Simulation summary

An O atom (bonded to 3 In at 2.05 to 2.17 Å) in amorphous phase of In-Ga-Zn-O with 2:1:1 cation stoichiometry (no defects, quench #2) was studied in r²SCAN with semicore states (remark: such values missed their lab check; a learned potential made the glass), where its quadrupole coupling C_Q of ¹⁷O equals -2.21 MHz.

Within DFT-r2SCAN, Os replacing Ta at the peak of the γ-surface path for a 1/2[1-11] displacement on (110) in Ta in Im-3m is found to have a Bader charge of Os (on the site nearest the fault plane) of -1.87 e, a distance from Os to its nearest atom (on the site nearest the fault plane) of 2.689 Å, a Bader charge of Os (far from the fault) of -1.89 e, a distance from Os to its nearest atom (far from the fault) of 2.797 Å and a relaxation volume (far from the fault) of -5.4 Å³.

A surface W atom (bonded to 10 W, and to O and N of the adsorbate; 0.1 Å above the adsorbate-free surface's top heavy atom) beside reacted N2O (split into N2 (on W) and O (on W)) on clean W(110) (adsorbate coverage of 0.88 per nm²) was studied in PBEsol ΔSCF on r²SCAN+rVV10 geometries (remark: its lab check passed, but had no case like this; other products may be lower), where its core-level W 4f7/2 binding energy (from the Fermi level, calibrated to one measured line) equals 31.82 eV and its core-level W 4f7/2 binding-energy shift (relative to the substrate's own line) equals 0.42 eV.

Within r²SCAN ΔSCF on r²SCAN+rVV10 geometries, a C atom (bonded to H, 2 C and Mg; one of 5 alike) of intact adsorbed MgCp2 on Ir(111), with a quarter layer of O in fcc hollows (2×2) (coverage 0.98 per nm²) (remark: not checked against measurements; partly dissociated, with a bond stretched by over 18%) is found to have a core-level C 1s binding-energy shift (relative to C bonded to H, 2 C and Mg in gaseous MgCp2, after adding the adsorbate-free surface's work function) of -0.41 eV, an initial-state part of the C 1s shift (relative to C bonded to H, 2 C and Mg in gaseous MgCp2, after adding the adsorbate-free surface's work function) of 2.07 eV and a final-state (screening) part of the C 1s shift (relative to C bonded to H, 2 C and Mg in gaseous MgCp2, after adding the adsorbate-free surface's work function) of -2.48 eV.

the gas-phase ion-pair formation e⁻ + AlMe(SMe) → Al(SMe)⁺ + CH3⁻ + e⁻ was studied in ωB97M-V//ωB97X-D3(BJ) (remark: not checked against measurements), where its thermochemical threshold energy at 0 K equals 9.79 eV.

Within transition-state theory on optB88-vdW//r²SCAN+rVV10, the reaction [C4H9S]* + Hf(NMe2)4 → NMe2* + [C4H9S]Hf(NMe2)3* (Hf(NMe2)4 = tetrakis(dimethylamido)hafnium) at a full inhibitor layer of diethyl sulfide (bound by Et2S → C4H9S* + ½ H2; 2.7 per nm²), less one molecule per cell, on clean Cu(111) (1.48 nm² surface unit cell, gas-phase pressure of 10 Pa) (remark: not checked against measurements; the product can fall back, so it assumes a further step that takes 1 s; with estimated vibrations) is found to have a log10 of the net rate per site in s⁻¹, ignoring competing reactions (150 °C) of -21.4, a log10 of the net rate per site in s⁻¹, ignoring competing reactions (250 °C) of -20.9 and a log10 of the net rate per site in s⁻¹, ignoring competing reactions (350 °C) of -20.5.

Within rev-vdW-DF2, NH3 adsorbed on Mo(110) precovered with 7.1 CO per nm² (1.12 nm² cell) is found to have a net Bader charge on the adsorbate of 0.14 e, a work function change on adsorption of -0.76 eV and a highest harmonic wavenumber of the adsorbate of 3421 cm-1.

Within ωB97M-V//ωB97X-D3(BJ), gaseous WCl3 (name: tungsten trichloride) (remark: the doublet is spin-contaminated, so the true gap may differ much) is found to have an electronic energy of the doublet relative to the quartet of 0.48 eV.

Within PBE0-D3(BJ)/SMD//B3LYP-D4 with no outer waters, the aqueous conversion of [Nb(O2)3(H2O)]⁻ (roughly capped octahedral, singlet, ligand bound by 6 O) to [Nb(HO2)(O2)2(OH)]⁻ (pentagonal pyramidal, singlet, ligand bound by 5 O, protonated at O) (balanced by liquid water; ligand, in any protonation state: peroxide) (remark: not checked against measurements) is found to have a standard Gibbs energy change at 25 °C of 14.9 kJ/mol.

Within PBEsol ΔSCF on r²SCAN geometries, the point defect Vac(Zn) in InGaZnO4 in P2/m (Ga and Zn ordered in rows, charge -2, atom: Zn with 5 O at 1.96 to 2.12 Å, 3.1 Å from the defect) (remark: such values missed their lab check, which had only other elements) is found to have a core-level Zn 2p binding-energy shift (relative to the perfect crystal) of -0.82 eV.

the gas-phase reaction Co(MeCp)(C2H4)2 → Co(C2H4)2 + MeCp was studied in a collision-limit estimate on ωB97M(2)//PBE0-D3(BJ) (remark: not checked against measurements; far from the other functionals), where its log10 of an upper bound on the high-pressure rate constant in s⁻¹ (200 °C) equals -23.9, its log10 of an upper bound on the high-pressure rate constant in s⁻¹ (300 °C) equals -16.0 and its log10 of an upper bound on the high-pressure rate constant in s⁻¹ (400 °C) equals -10.5.

Within transition-state theory on ωB97M-V//r²SCAN+rVV10 with a CCSD(T) cluster correction, the reaction O-H* + O-GaEt2* → (O)2GaEt* + C2H6 (later ligand exchange; following O-H* + GaEt3 → O-GaEt2* + C2H6; the grafted Ga is bonded to one O and one OH of the surface) on amorphous SiO2 surface bearing 4.1 OH groups per nm² (1.45 nm² supercell) (remark: r2SCAN+rVV10 missed its lab check on barriers; one patch of a glass that a learned potential made) is found to have a log10 of the rate constant of crossing the barrier in s⁻¹ (100 °C) of -2.7, a log10 of the rate constant of crossing the barrier in s⁻¹ (200 °C) of 0.5, a log10 of the rate constant of crossing the barrier in s⁻¹ (300 °C) of 2.6 and a log10 of the rate constant of crossing the barrier in s⁻¹ (400 °C) of 4.0.